Formula & Space group & Case & Theory & Result \\
\hline
Ru$_3$W$_5$ & Pm & - & MACE-MPA-0 (machine-learned potential) & wavenumber of the lowest-lying optical phonon at the Brillouin zone centre (negative if imaginary) 25.56 cm⁻¹ \\
Ir$_2$ZrCa & P4/mmm & -4.5% biaxial strain in (001), no Poisson relaxation & DFT-HSE06 & wavenumber of the lowest-lying optical phonon at the Brillouin zone centre (negative if imaginary) 99.25 cm⁻¹ \\
AlBN$_2$ & P-4m2 & - & DFT-r2SCAN & wavenumber of the lowest-lying optical phonon at the Brillouin zone centre (negative if imaginary) 246.9 cm⁻¹; κ$_l$,avg (300 K) 123.1 W/mK; phonon thermal conductivity perpendicular to the c-axis at room temperature 142.5 W/mK; lattice thermal conductivity parallel to c (300 K) 84.42 W/mK; mean κ$_{lat}$ of the monoisotopic crystal at room temperature 126.8 W/mK \\
Au$_2$Nb & I4/mmm & - & DFT-PBEsol & wavenumber of the lowest-lying optical phonon at the Brillouin zone centre (negative if imaginary) 134.4 cm⁻¹ \\
ScGe$_2$SbTe$_5$ & Cm & - & DFT-HSE06 & wavenumber of the lowest-lying optical phonon at the Brillouin zone centre (negative if imaginary) -38.55 cm⁻¹ \\
In2SnBi2 & C2/m & -1% biaxial strain in the (100) plane & DFT-PBEsol & wavenumber of the lowest-lying optical phonon at the Brillouin zone centre (negative if imaginary) 21.14 cm⁻¹ \\
Li2PbSSe2 & Cmc21 & - & PBE0-1/3 & wavenumber of the lowest-lying optical phonon at the Brillouin zone centre (negative if imaginary) 42.49 cm⁻¹ \\
AlTi$_4$N$_2$S & P-6m2 & - & MACE-MPA-0 (machine-learned potential) & wavenumber of the lowest-lying optical phonon at the Brillouin zone centre (negative if imaginary) 112.5 cm⁻¹ \\
MgRh5 & R32 & -1.2% biaxial strain in the (0001) plane & DFT-r2SCAN & wavenumber of the lowest-lying optical phonon at the Brillouin zone centre (negative if imaginary) 108.5 cm⁻¹ \\
MgPt$_5$ & P4/mmm & - & HSE12 & wavenumber of the lowest-lying optical phonon at the Brillouin zone centre (negative if imaginary) 49.23 cm⁻¹ \\
B20 RuGe & P213 & - & DFT-PBEsol & wavenumber of the lowest-lying optical phonon at the Brillouin zone centre (negative if imaginary) 117.6 cm⁻¹ \\
WSnMo2S8 & P-6m2 & - & rVV10 & wavenumber of the lowest-lying optical phonon at the Brillouin zone centre (negative if imaginary) 14.21 cm⁻¹ \\
CrAs$_2$ & C2/m & [001] axis strained uniaxially by +4.5% & DFT-PBEsol & wavenumber of the lowest-lying optical phonon at the Brillouin zone centre (negative if imaginary) 124.1 cm⁻¹ \\
D019 Mn$_3$Ge & - & +1.6% isotropic strain within the (0001) plane & PET-OMat-S (machine-learned potential) & wavenumber of the lowest-lying optical phonon at the Brillouin zone centre (negative if imaginary) 94.91 cm⁻¹ \\
GaAu$_2$Mg & P4/mmm & - & DFT-r2SCAN & wavenumber of the lowest-lying optical phonon at the Brillouin zone centre (negative if imaginary) 11.20 cm⁻¹ \\
Ba2GaO3Cl & P4/nmm & - & MACE-MPA-0 (machine-learned potential) & wavenumber of the lowest-lying optical phonon at the Brillouin zone centre (negative if imaginary) 42.28 cm⁻¹ \\
TiVSiC$_3$ & P3m1 & - & DFT-PBEsol & wavenumber of the lowest-lying optical phonon at the Brillouin zone centre (negative if imaginary) 96.93 cm⁻¹ \\
TiGe$_2$ & P6$_2$22 & - & DFT (LDA) & wavenumber of the lowest-lying optical phonon at the Brillouin zone centre (negative if imaginary) 106.6 cm⁻¹ \\
ordered Sr$_{0.5}$Ca$_{0.5}$O & Pnma & - & DFT-r2SCAN & wavenumber of the lowest-lying optical phonon at the Brillouin zone centre (negative if imaginary) 11.23 cm⁻¹; one-third of the trace of the high-frequency dielectric tensor 3.531; n$_∞$ (orientational average) 1.879 \\
Na2ZnSnSeTe3 & Cm & - & DFT-r2SCAN & wavenumber of the lowest-lying optical phonon at the Brillouin zone centre (negative if imaginary) 38.91 cm⁻¹ \\
Sn$_4$NiPd & R-3m & - & DFT-PBEsol & wavenumber of the lowest-lying optical phonon at the Brillouin zone centre (negative if imaginary) 62.49 cm⁻¹ \\
4H hexagonal Ag & - & [11-20] axis strained uniaxially by +2.4% & HISS & wavenumber of the lowest-lying optical phonon at the Brillouin zone centre (negative if imaginary) 42.28 cm⁻¹ \\
Na$_3$TeF & Pm-3m & -2.4% isotropic strain within the (001) plane & DFT-PBEsol & wavenumber of the lowest-lying optical phonon at the Brillouin zone centre (negative if imaginary) 111.3 cm⁻¹ \\
MgBeGeSiAs4 & I-4 & on the lattice of MnBeGeSiAs4 & SevenNet-0 (machine-learned potential) & wavenumber of the lowest-lying optical phonon at the Brillouin zone centre (negative if imaginary) 60.60 cm⁻¹ \\